Relaxed structures from a DFT study of NO adsorbed on fluorinated wurtzite ZnO(10-10), with 11.9 F per nm²

They can include metastable forms and reference structures, such as a clean host or a free molecule. Learned potentials proposed many of the starting structures, and made any amorphous part.

A slab (F32NO49Zn64, net moment 1 μB), relaxed in r2SCAN+rVV10 with the first 72 atoms held:
146
Lattice="12.9027 0 0 0 10.3924 0 0 0 30" pbc="T T F"
F 0.228 5.084 5
F 6.679 5.086 5.002
F 0.231 10.291 5
F 6.679 10.28 5.001
F 3.348 4.795 5.56
F 9.8 4.792 5.567
F 3.35 9.99 5.565
F 9.803 9.985 5.575
Zn 5.143 0.086 6.165
Zn 11.598 0.092 6.163
Zn 5.142 5.278 6.165
Zn 11.596 5.282 6.166
Zn 1.609 5.006 6.352
Zn 8.059 5.004 6.354
Zn 1.609 10.204 6.354
Zn 8.057 10.197 6.355
O 4.894 1.881 6.752
O 11.345 1.885 6.753
O 4.891 7.072 6.755
O 11.343 7.074 6.755
F 1.657 1.815 6.924
F 8.106 1.809 6.923
F 1.655 7.01 6.924
F 8.105 7.008 6.924
Zn 6.365 2.623 7.646
Zn 12.816 2.628 7.646
O 0.067 4.546 7.565
O 6.515 4.541 7.564
Zn 6.362 7.818 7.645
Zn 12.815 7.821 7.645
O 0.065 9.74 7.562
O 6.511 9.736 7.564
Zn 3.394 2.386 7.68
Zn 9.843 2.387 7.68
Zn 3.392 7.582 7.68
Zn 9.842 7.583 7.68
F 2.96 4.326 7.984
F 9.396 4.321 7.989
F 2.952 9.521 7.987
F 9.393 9.515 7.994
Zn 0.012 5.168 9.414
Zn 6.463 5.165 9.413
Zn 0.011 10.362 9.412
Zn 6.462 10.361 9.413
O 0.015 1.943 9.505
O 6.466 1.941 9.506
O 0.015 7.141 9.506
O 6.466 7.138 9.506
O 3.229 1.921 9.574
O 9.68 1.92 9.573
O 3.228 7.118 9.574
O 9.68 7.115 9.574
Zn 3.212 5.186 9.766
Zn 9.664 5.185 9.766
Zn 3.213 10.382 9.767
Zn 9.664 10.382 9.767
Zn 1.595 2.583 10.441
Zn 4.875 2.57 10.447
Zn 8.046 2.583 10.441
Zn 11.327 2.569 10.447
Zn 1.595 7.781 10.441
Zn 4.876 7.765 10.447
Zn 8.047 7.78 10.441
Zn 11.326 7.766 10.447
O 1.552 4.545 10.519
O 4.884 4.542 10.481
O 8.002 4.544 10.52
O 11.336 4.541 10.481
O 1.551 9.742 10.519
O 4.884 9.737 10.481
O 8.002 9.741 10.52
O 11.336 9.738 10.481
O 1.548 1.965 12.315
O 4.894 1.958 12.342
O 8.004 1.965 12.313
Zn 4.91 5.183 12.34
Zn 11.355 5.169 12.349
O 11.345 7.146 12.343
O 1.55 7.158 12.31
O 4.894 7.158 12.344
O 8.001 7.158 12.311
Zn 4.902 10.376 12.347
Zn 11.357 10.37 12.347
Zn 1.565 0.002 12.375
Zn 8.014 0.002 12.371
O 11.35 1.953 12.35
Zn 1.564 5.194 12.375
Zn 8.021 5.194 12.375
Zn 3.217 2.609 13.046
Zn 3.215 7.808 13.042
Zn 9.671 2.595 13.059
Zn 9.669 7.791 13.051
O 3.24 4.548 13.196
O 9.684 4.535 13.211
O 3.232 9.745 13.21
O 9.681 9.731 13.195
O 0.008 4.539 13.333
O 6.46 4.554 13.335
O 0.008 9.745 13.339
O 6.458 9.755 13.34
Zn 0.018 2.569 13.449
Zn 6.466 2.584 13.421
Zn 0.015 7.773 13.423
Zn 6.467 7.785 13.421
F 9.421 1.744 14.847
F 2.985 1.764 14.834
F 9.431 6.938 14.839
F 2.975 6.971 14.831
Zn 3.421 5.028 15.079
Zn 9.844 4.976 15.108
Zn 3.389 10.201 15.106
Zn 9.821 10.194 15.084
Zn 6.353 0.048 15.196
Zn 12.811 0.041 15.196
Zn 6.358 5.247 15.186
Zn 12.81 5.208 15.194
O 0.088 1.951 15.309
O 6.512 1.967 15.273
O 0.068 7.13 15.267
O 6.517 7.164 15.269
F 1.69 4.462 15.834
F 8.102 4.452 15.887
F 1.659 9.614 15.875
F 8.107 9.624 15.892
O 11.31 9.632 16.008
O 4.877 4.508 16.065
O 11.326 4.47 16.061
O 4.871 9.694 16.066
Zn 1.637 2.485 16.462
Zn 8.027 2.455 16.483
Zn 1.605 7.623 16.474
Zn 8.056 7.62 16.472
Zn 11.574 7.836 16.611
Zn 5.123 2.715 16.656
Zn 11.605 2.701 16.732
Zn 5.132 7.905 16.659
F 3.352 2.2 17.272
F 9.738 2.31 17.295
F 3.34 7.413 17.267
F 9.79 7.41 17.272
F 6.644 2.542 17.836
F 0.338 2.903 17.824
F 6.672 7.73 17.823
F 0.204 7.777 17.807
N 11.973 0.662 17.939
O 11.401 0.352 18.877

A slab (F32NO49Zn64, net moment 1 μB), relaxed in r2SCAN+rVV10 with the first 72 atoms held:
146
Lattice="12.9027 0 0 0 10.3924 0 0 0 30" pbc="T T F"
F 0.228 5.084 5
F 6.679 5.086 5.002
F 0.231 10.291 5
F 6.679 10.28 5.001
F 3.348 4.795 5.56
F 9.8 4.792 5.567
F 3.35 9.99 5.565
F 9.803 9.985 5.575
Zn 5.143 0.086 6.165
Zn 11.598 0.092 6.163
Zn 5.142 5.278 6.165
Zn 11.596 5.282 6.166
Zn 1.609 5.006 6.352
Zn 8.059 5.004 6.354
Zn 1.609 10.204 6.354
Zn 8.057 10.197 6.355
O 4.894 1.881 6.752
O 11.345 1.885 6.753
O 4.891 7.072 6.755
O 11.343 7.074 6.755
F 1.657 1.815 6.924
F 8.106 1.809 6.923
F 1.655 7.01 6.924
F 8.105 7.008 6.924
Zn 6.365 2.623 7.646
Zn 12.816 2.628 7.646
O 0.067 4.546 7.565
O 6.515 4.541 7.564
Zn 6.362 7.818 7.645
Zn 12.815 7.821 7.645
O 0.065 9.74 7.562
O 6.511 9.736 7.564
Zn 3.394 2.386 7.68
Zn 9.843 2.387 7.68
Zn 3.392 7.582 7.68
Zn 9.842 7.583 7.68
F 2.96 4.326 7.984
F 9.396 4.321 7.989
F 2.952 9.521 7.987
F 9.393 9.515 7.994
Zn 0.012 5.168 9.414
Zn 6.463 5.165 9.413
Zn 0.011 10.362 9.412
Zn 6.462 10.361 9.413
O 0.015 1.943 9.505
O 6.466 1.941 9.506
O 0.015 7.141 9.506
O 6.466 7.138 9.506
O 3.229 1.921 9.574
O 9.68 1.92 9.573
O 3.228 7.118 9.574
O 9.68 7.115 9.574
Zn 3.212 5.186 9.766
Zn 9.664 5.185 9.766
Zn 3.213 10.382 9.767
Zn 9.664 10.382 9.767
Zn 1.595 2.583 10.441
Zn 4.875 2.57 10.447
Zn 8.046 2.583 10.441
Zn 11.327 2.569 10.447
Zn 1.595 7.781 10.441
Zn 4.876 7.765 10.447
Zn 8.047 7.78 10.441
Zn 11.326 7.766 10.447
O 1.552 4.545 10.519
O 4.884 4.542 10.481
O 8.002 4.544 10.52
O 11.336 4.541 10.481
O 1.551 9.742 10.519
O 4.884 9.737 10.481
O 8.002 9.741 10.52
O 11.336 9.738 10.481
O 11.345 1.95 12.343
O 1.55 1.962 12.31
O 4.894 1.961 12.343
O 8.001 1.962 12.311
Zn 4.902 5.18 12.347
Zn 11.357 5.174 12.346
O 1.548 7.161 12.315
O 4.894 7.154 12.343
O 8.004 7.161 12.313
Zn 4.91 10.379 12.34
Zn 11.355 10.365 12.349
Zn 1.565 5.199 12.375
Zn 8.014 5.198 12.371
O 11.349 7.149 12.35
Zn 1.563 10.39 12.375
Zn 8.021 10.39 12.375
Zn 3.215 2.612 13.042
Zn 3.216 7.806 13.045
Zn 9.669 2.595 13.051
Zn 9.671 7.792 13.059
O 3.233 4.549 13.21
O 9.681 4.535 13.195
O 3.24 9.745 13.195
O 9.684 9.732 13.211
O 0.008 4.549 13.339
O 6.458 4.559 13.34
O 0.008 9.735 13.334
O 6.46 9.751 13.335
Zn 0.015 2.577 13.423
Zn 6.467 2.589 13.421
Zn 0.018 7.765 13.449
Zn 6.466 7.78 13.421
F 9.432 1.743 14.839
F 2.975 1.775 14.831
F 9.421 6.941 14.847
F 2.984 6.96 14.834
Zn 3.389 5.005 15.106
Zn 9.821 4.998 15.084
Zn 3.42 10.224 15.079
Zn 9.844 10.173 15.108
Zn 12.81 0.013 15.194
Zn 6.358 0.052 15.186
Zn 6.353 5.245 15.196
Zn 12.81 5.237 15.195
O 0.068 1.935 15.267
O 6.517 1.968 15.269
O 0.087 7.147 15.309
O 6.512 7.164 15.273
F 1.69 9.659 15.834
F 1.658 4.418 15.875
F 8.107 4.428 15.892
F 8.102 9.649 15.887
O 11.309 4.438 16.008
O 4.871 4.499 16.066
O 4.877 9.705 16.065
O 11.325 9.667 16.062
Zn 1.604 2.427 16.474
Zn 8.056 2.425 16.472
Zn 1.637 7.681 16.462
Zn 8.027 7.652 16.483
Zn 11.574 2.641 16.611
Zn 5.131 2.709 16.659
Zn 5.123 7.912 16.656
Zn 11.605 7.897 16.732
F 3.339 2.219 17.267
F 9.79 2.215 17.272
F 3.352 7.396 17.272
F 9.738 7.505 17.294
F 6.672 2.534 17.823
F 0.203 2.582 17.807
F 6.644 7.74 17.836
F 0.337 8.099 17.824
N 11.972 5.856 17.941
O 11.399 5.548 18.878

A slab (F32NO49Zn64, net moment 1 μB), relaxed in r2SCAN+rVV10 with the first 72 atoms held:
146
Lattice="12.9027 0 0 0 10.3924 0 0 0 30" pbc="T T F"
F 0.228 5.084 5
F 6.679 5.086 5.002
F 0.231 10.291 5
F 6.679 10.28 5.001
F 3.348 4.795 5.56
F 9.8 4.792 5.567
F 3.35 9.99 5.565
F 9.803 9.985 5.575
Zn 5.143 0.086 6.165
Zn 11.598 0.092 6.163
Zn 5.142 5.278 6.165
Zn 11.596 5.282 6.166
Zn 1.609 5.006 6.352
Zn 8.059 5.004 6.354
Zn 1.609 10.204 6.354
Zn 8.057 10.197 6.355
O 4.894 1.881 6.752
O 11.345 1.885 6.753
O 4.891 7.072 6.755
O 11.343 7.074 6.755
F 1.657 1.815 6.924
F 8.106 1.809 6.923
F 1.655 7.01 6.924
F 8.105 7.008 6.924
Zn 6.365 2.623 7.646
Zn 12.816 2.628 7.646
O 0.067 4.546 7.565
O 6.515 4.541 7.564
Zn 6.362 7.818 7.645
Zn 12.815 7.821 7.645
O 0.065 9.74 7.562
O 6.511 9.736 7.564
Zn 3.394 2.386 7.68
Zn 9.843 2.387 7.68
Zn 3.392 7.582 7.68
Zn 9.842 7.583 7.68
F 2.96 4.326 7.984
F 9.396 4.321 7.989
F 2.952 9.521 7.987
F 9.393 9.515 7.994
Zn 0.012 5.168 9.414
Zn 6.463 5.165 9.413
Zn 0.011 10.362 9.412
Zn 6.462 10.361 9.413
O 0.015 1.943 9.505
O 6.466 1.941 9.506
O 0.015 7.141 9.506
O 6.466 7.138 9.506
O 3.229 1.921 9.574
O 9.68 1.92 9.573
O 3.228 7.118 9.574
O 9.68 7.115 9.574
Zn 3.212 5.186 9.766
Zn 9.664 5.185 9.766
Zn 3.213 10.382 9.767
Zn 9.664 10.382 9.767
Zn 1.595 2.583 10.441
Zn 4.875 2.57 10.447
Zn 8.046 2.583 10.441
Zn 11.327 2.569 10.447
Zn 1.595 7.781 10.441
Zn 4.876 7.765 10.447
Zn 8.047 7.78 10.441
Zn 11.326 7.766 10.447
O 1.552 4.545 10.519
O 4.884 4.542 10.481
O 8.002 4.544 10.52
O 11.336 4.541 10.481
O 1.551 9.742 10.519
O 4.884 9.737 10.481
O 8.002 9.741 10.52
O 11.336 9.738 10.481
O 1.552 1.965 12.312
O 8 1.964 12.315
O 11.346 1.958 12.342
Zn 4.904 5.169 12.349
Zn 11.361 5.183 12.34
O 4.894 7.146 12.344
O 1.549 7.158 12.311
O 8.001 7.158 12.31
O 11.345 7.157 12.343
Zn 4.906 10.37 12.346
Zn 11.354 10.376 12.347
Zn 1.563 0.002 12.371
Zn 8.016 0.002 12.375
O 4.898 1.953 12.35
Zn 1.571 5.194 12.375
Zn 8.014 5.193 12.376
Zn 9.668 2.609 13.046
Zn 9.666 7.808 13.042
Zn 3.22 2.595 13.059
Zn 3.217 7.791 13.051
O 3.233 4.535 13.211
O 9.691 4.548 13.195
O 3.23 9.731 13.195
O 9.684 9.744 13.21
O 6.459 4.538 13.335
O 0.009 4.554 13.334
O 6.46 9.744 13.34
O 0.008 9.755 13.34
Zn 0.015 2.584 13.422
Zn 6.469 2.569 13.448
Zn 0.016 7.784 13.421
Zn 6.466 7.773 13.424
F 2.97 1.744 14.846
F 9.438 1.763 14.834
F 2.977 6.937 14.838
F 9.427 6.971 14.831
Zn 3.393 4.976 15.108
Zn 9.871 5.028 15.079
Zn 3.37 10.194 15.083
Zn 9.841 10.201 15.106
Zn 6.36 0.041 15.196
Zn 12.806 0.048 15.196
Zn 6.358 5.207 15.196
Zn 12.809 5.247 15.185
O 0.061 1.967 15.273
O 6.54 1.951 15.309
O 6.519 7.129 15.268
O 0.065 7.163 15.269
F 8.141 4.462 15.834
F 1.651 4.451 15.887
F 1.656 9.623 15.891
F 8.11 9.613 15.874
O 4.858 9.634 16.008
O 4.873 4.468 16.062
O 11.328 4.507 16.064
O 11.323 9.694 16.066
Zn 1.575 2.455 16.484
Zn 8.088 2.483 16.464
Zn 1.604 7.619 16.471
Zn 8.055 7.622 16.474
Zn 5.123 7.838 16.613
Zn 5.153 2.698 16.732
Zn 11.573 2.714 16.656
Zn 11.582 7.905 16.659
F 9.803 2.198 17.272
F 3.285 2.306 17.294
F 3.339 7.41 17.27
F 9.791 7.413 17.267
F 0.191 2.542 17.837
F 6.787 2.901 17.825
F 0.221 7.729 17.822
F 6.655 7.777 17.808
N 5.522 0.657 17.935
O 4.946 0.348 18.871

A slab (F32NO49Zn64, net moment 1 μB), relaxed in r2SCAN+rVV10 with the first 72 atoms held:
146
Lattice="12.9027 0 0 0 10.3924 0 0 0 30" pbc="T T F"
F 0.228 5.084 5
F 6.679 5.086 5.002
F 0.231 10.291 5
F 6.679 10.28 5.001
F 3.348 4.795 5.56
F 9.8 4.792 5.567
F 3.35 9.99 5.565
F 9.803 9.985 5.575
Zn 5.143 0.086 6.165
Zn 11.598 0.092 6.163
Zn 5.142 5.278 6.165
Zn 11.596 5.282 6.166
Zn 1.609 5.006 6.352
Zn 8.059 5.004 6.354
Zn 1.609 10.204 6.354
Zn 8.057 10.197 6.355
O 4.894 1.881 6.752
O 11.345 1.885 6.753
O 4.891 7.072 6.755
O 11.343 7.074 6.755
F 1.657 1.815 6.924
F 8.106 1.809 6.923
F 1.655 7.01 6.924
F 8.105 7.008 6.924
Zn 6.365 2.623 7.646
Zn 12.816 2.628 7.646
O 0.067 4.546 7.565
O 6.515 4.541 7.564
Zn 6.362 7.818 7.645
Zn 12.815 7.821 7.645
O 0.065 9.74 7.562
O 6.511 9.736 7.564
Zn 3.394 2.386 7.68
Zn 9.843 2.387 7.68
Zn 3.392 7.582 7.68
Zn 9.842 7.583 7.68
F 2.96 4.326 7.984
F 9.396 4.321 7.989
F 2.952 9.521 7.987
F 9.393 9.515 7.994
Zn 0.012 5.168 9.414
Zn 6.463 5.165 9.413
Zn 0.011 10.362 9.412
Zn 6.462 10.361 9.413
O 0.015 1.943 9.505
O 6.466 1.941 9.506
O 0.015 7.141 9.506
O 6.466 7.138 9.506
O 3.229 1.921 9.574
O 9.68 1.92 9.573
O 3.228 7.118 9.574
O 9.68 7.115 9.574
Zn 3.212 5.186 9.766
Zn 9.664 5.185 9.766
Zn 3.213 10.382 9.767
Zn 9.664 10.382 9.767
Zn 1.595 2.583 10.441
Zn 4.875 2.57 10.447
Zn 8.046 2.583 10.441
Zn 11.327 2.569 10.447
Zn 1.595 7.781 10.441
Zn 4.876 7.765 10.447
Zn 8.047 7.78 10.441
Zn 11.326 7.766 10.447
O 1.552 4.545 10.519
O 4.884 4.542 10.481
O 8.002 4.544 10.52
O 11.336 4.541 10.481
O 1.551 9.742 10.519
O 4.884 9.737 10.481
O 8.002 9.741 10.52
O 11.336 9.738 10.481
O 1.552 1.964 12.314
O 4.893 1.955 12.347
O 8.001 1.962 12.313
O 11.344 1.956 12.346
Zn 4.905 5.175 12.344
Zn 11.354 5.177 12.345
O 1.55 7.16 12.311
O 4.894 7.151 12.347
O 8 7.16 12.313
O 11.343 7.152 12.345
Zn 4.905 10.373 12.344
Zn 11.356 10.373 12.345
Zn 1.569 0 12.373
Zn 1.567 5.196 12.372
Zn 8.02 5.196 12.373
Zn 8.019 10.39 12.375
Zn 9.667 2.604 13.049
Zn 3.216 7.8 13.045
Zn 9.667 7.801 13.049
Zn 3.217 2.6 13.054
O 3.233 4.54 13.208
O 9.685 4.542 13.213
O 3.236 9.738 13.213
O 9.687 9.739 13.213
O 0.009 4.555 13.339
O 6.461 4.55 13.338
O 6.459 9.75 13.342
O 0.01 9.751 13.338
Zn 0.015 2.584 13.42
Zn 6.468 2.579 13.423
Zn 0.014 7.78 13.418
Zn 6.466 7.779 13.424
F 2.981 1.75 14.849
F 9.409 1.757 14.838
F 9.415 6.95 14.837
F 2.963 6.957 14.838
Zn 3.394 5.007 15.092
Zn 9.851 5 15.103
Zn 3.405 10.184 15.104
Zn 9.855 10.203 15.103
Zn 6.359 0.035 15.197
Zn 12.816 0.048 15.189
Zn 6.363 5.247 15.184
Zn 12.81 5.243 15.19
O 0.072 1.967 15.273
O 6.513 1.958 15.279
O 0.065 7.162 15.27
O 6.522 7.163 15.28
F 1.666 4.444 15.892
F 8.115 4.439 15.886
F 1.667 9.631 15.888
F 8.121 9.637 15.884
O 4.874 4.516 16.064
O 11.33 4.503 16.072
O 4.878 9.689 16.083
O 11.334 9.707 16.073
Zn 1.615 2.441 16.466
Zn 8.063 2.442 16.47
Zn 1.611 7.633 16.46
Zn 8.08 7.64 16.46
Zn 5.136 2.711 16.629
Zn 11.594 2.71 16.658
Zn 5.152 7.895 16.672
Zn 11.598 7.912 16.657
F 9.798 2.229 17.268
F 3.349 2.264 17.28
F 3.343 7.409 17.274
F 9.811 7.42 17.268
F 0.234 2.549 17.825
F 6.676 2.61 17.82
F 0.237 7.735 17.824
F 6.715 7.775 17.828
N 4.894 5.767 18.892
O 4.709 4.677 19.128
